{"compound": "cubic Ga3Mg", "space_group": "No. 221", "system": "neutral Mg vacancy (V_Mg), 32-atom cell", "method": "r²SCAN", "mean outward NN displacement Δr around the defect [Å]": -0.098, "maximum host-atom displacement [Å]": 0.098}
{"compound": "monoclinic PtCoGe2", "space_group": "No. 11", "system": "neutral Co on the Pt site (Co_Pt), 32-atom cell", "method": "r²SCAN", "mean outward NN displacement Δr around the defect [Å]": -0.066, "maximum host-atom displacement [Å]": 0.135}